tetragonal CaPtSiGe2 [I4mm, No. 107], +2.4% (110) biaxial strain, out-of-plane dimension fixed by HISS (remark: without LO-TO splitting) → highest Γ-point phonon frequency 340 1/cm